amorphous InGaZnO4 of low density (5.24 g/cm³), O atom (bonded to 1 Ga and 3 Zn; 3.85 Å from the defect) at interstitial H (charge +1; as a hydroxyl; nearest metals Zn at 2.6 Å, In at 2.6 Å, In at 2.7 Å, Zn at 2.9 Å and Zn at 3.1 Å) by LAK on r2SCAN geometries (remark: such values missed their lab check; a learned potential made the glass) → ¹⁷O quadrupole coupling constant (C_Q) 2.32 MHz